Computed values

Compound; Symmetry; Method; Remark; Mixing energy relative to MgTl₂Cl₄ and MgIn₂Cl₄ in the C2/m structure [meV atom⁻¹]
MgTlInCl₄; Cm; LDA; doubtful: it includes the strain energy of another functional's geometry; 1.184